{"compound": "MoF4 on Mo(110)", "method": "RPBE//rev-vdW-DF2", "remark": "the same calculation in rev-vdW-DF2 missed its lab check on binding energies", "Gibbs adsorption energy within the harmonic approximation at 200 °C and 10 Pa [eV]": -1.24, "Gibbs adsorption energy within the harmonic approximation at 300 °C and 10 Pa [eV]": -0.94, "Gibbs adsorption energy within the harmonic approximation at 400 °C and 10 Pa [eV]": -0.63}